Simulation summary

Compound  Symmetry  Case  Theory  Remark  Result  measured
YCoB2O6  Pbcn  no spin  r²SCAN+U  -  volume 9 Å³ per atom  -
TiV4CrGa2  P4_2/mcm  -  r²SCAN  -  volume 14 Å³ per atom  -
TcNiSi2  Ibam  -  r²SCAN  -  density 7.33 g/cm³; energy above competing phases 63 meV/atom; cohesive energy 5.55 eV/atom; states at Fermi level 0.36 per eV per atom  -
Pd2AuGaO5  P21/m  -  PET-MAD, harmonic, on a structure that the potential relaxed and DFT didn't  -  lowest optical phonon at Γ (negative if imaginary) by a learned potential 25 cm⁻¹; highest phonon at Γ without the LO shift by a learned potential 751 cm⁻¹; lowest phonon among the waves that double the cell (negative if imaginary) by a learned potential 12 cm⁻¹; most imaginary phonon (negative, or 0 if there is none) by a learned potential 0 cm⁻¹; top of the phonon spectrum by a learned potential 772 cm⁻¹; mean phonon frequency by a learned potential 359 cm⁻¹  -
ZnNi2O4  I4_1/amd  -  r²SCAN+U  not an altermagnet, but too close in energy to one to be ranked  spin polarisation of a current along its best direction 0.00 %; largest altermagnetic splitting 0.00 eV; mean altermagnetic splitting 0.000 eV  -
ScHfGe2N5  P-1  -  r²SCAN  -  volume 12 Å³ per atom  -
Mn3Be  Pm-3n  -  r²SCAN  -  density 6.02 g/cm³; energy above competing phases 156 meV/atom; cohesive energy 3.31 eV/atom; states at Fermi level 0.58 per eV per atom  -
Nd2NI3  P-1  -  G0W0 from r²SCAN  4f levels left out  calculated excess of the least direct gap over the band gap by G0W0, before the exciton 0.03 eV  -
SrB2O3(OH)2  P2_1  -  optB86b-vdW  -  net moment 0.0 μB per atom  -
BeMoN2  P6_3mc  (10-11) surface plane  r²SCAN  may be polar  surface energy 2.6 J/m²  -
PtAs2  R-3m  -  r²SCAN+rVV10  -  density 9.38 g/cm³; cohesive energy 4.40 eV/atom; states at Fermi level 0.227 per eV per atom  PtAs2 (sperrylite, Pa-3): density 10.6 g/cm³
Li3CaTeI3  Pm  -  r²SCAN  -  energy of formation -1.5 eV per atom  -